{"compound": "initially bare Mo(211), after adsorbing 1.0 Br per nm²", "system": "0.97 nm² cell", "method": "r2SCAN+rVV10", "remark": "from a provisional projection; r2SCAN+rVV10's magnetism here may be an artefact", "mean ICOHP of the intact back bonds to Mo before the modification (surface Mo bonded to 1 Br of the added atoms) [eV]": -2.58, "mean ICOHP of the intact back bonds to Mo after the modification (surface Mo bonded to 1 Br of the added atoms) [eV]": -2.39}